Computed values

Task: estimate the DFT (r2SCAN) result for the (100) surface plane of La₂IrO₆ in P2₁/c, #14.
Answer: surface energy 0.69 J m-2

Q: What does DFT (r2SCAN) give for LiZr₂O₂ in R-3m, #166?
A: The density is 5.41 g/cm³, the energy above the lowest-energy combination of other phases is 152 meV/atom, the cohesive energy is 5.96 eV atom⁻¹ and the density of states at the Fermi level is 0.52 per eV per atom.